Simulation summary

ordered PbSe0.5S0.25Te0.25 in Cmmm
functional: LDA
remark: doubtful: the cell and its end members may not have kept one structure
energy of mixing ΔE_mix (reference states: Pb4Se3Te and Pb4S3Te, both in space group Cmmm): -8.173 meV atom⁻¹